[the study of doping limits (r²SCAN, against HSE06's band edges)] CdZn19Sn20N40 in P1, triclinic: n-type doping limit below the CBM = -1.17 eV, lowest Fermi level attainable by p-type doping, referenced to the VBM = 1.47 eV
[the study of doping limits (r²SCAN+rVV10, against HSE06's band edges)] BiIn3S6 in P21/m: n-type doping limit below the CBM = 0.47 eV, lowest Fermi level attainable by p-type doping, referenced to the VBM = 0.87 eV, larger of the doping-limit offsets E_C − E_lim(n) and E_lim(p) − E_V = 0.87 eV
[the study of doping limits (r²SCAN+rVV10, against HSE06's band edges)] WSbAsSe2 in Pca21: n-type doping limit below the CBM = 0.34 eV
[the study of doping limits (r²SCAN+rVV10, against HSE06's band edges)] Ag2InGaSe4 in I-4, tetragonal: n-type doping limit below the CBM = 0.12 eV, lowest Fermi level attainable by p-type doping, referenced to the VBM = -0.01 eV, min(n-type doping limit below CBM, p-type doping limit above VBM) = -0.01 eV
[the study of doping limits (r²SCAN+rVV10, against HSE06's band edges)] Ag2MgSiSe4 in I-42m: n-type doping limit below the CBM = 0.92 eV, lowest Fermi level attainable by p-type doping, referenced to the VBM = 0.08 eV, larger of the doping-limit offsets E_C − E_lim(n) and E_lim(p) − E_V = 0.92 eV
[the study of doping limits (r²SCAN, against HSE06's band edges)] Cs2TeO4 in Pnma, orthorhombic: n-type doping limit below the CBM = 0.47 eV
[the study of doping limits (r²SCAN, against HSE06's band edges)] BiZnO3 in R3, rhombohedral: n-type doping limit below the CBM = 1.21 eV
[the study of doping limits (r²SCAN, against HSE06's band edges)] Ag2ZnGeTe4 in I-4, tetragonal: n-type doping limit below the CBM = 0.21 eV, lowest Fermi level attainable by p-type doping, referenced to the VBM = -0.13 eV